Computed values

PBEsol on r2SCAN geometries run on amorphous HfO₂ film with TiN(001) top and bottom electrodes, interstitial F (1.7 Å into the amorphous HfO2 from the electrode's outer plane; nearest its centre are F at 0.0 Å, Ti at 2.0 Å and Hf at 2.1 Å) in a stack (remark: atoms' shifts narrowly missed their lab check; one small model of the interface; the stack has a lower, rebuilt form; includes a wider rearrangement of the stack; atoms move off their sites) finished: defect-induced N 1s core-level binding-energy shift without final-state effects, for an individual atom 2.7 Å from the defect centre = -0.28 eV, defect-induced N 1s core-level binding-energy shift without final-state effects, for an individual atom 2.8 Å from the defect centre = -0.14 eV, defect-induced O 1s core-level binding-energy shift without final-state effects, for an individual atom 2.8 Å from the defect centre = -0.16 eV, defect-induced Ti 2p core-level binding-energy shift without final-state effects, for an individual atom 3.1 Å from the defect centre = 0.05 eV, defect-induced N 1s core-level binding-energy shift without final-state effects, for an individual atom 3.2 Å from the defect centre = 0.09 eV, defect-induced Ti 2p core-level binding-energy shift without final-state effects, for an individual atom 3.2 Å from the defect centre = 0.09 eV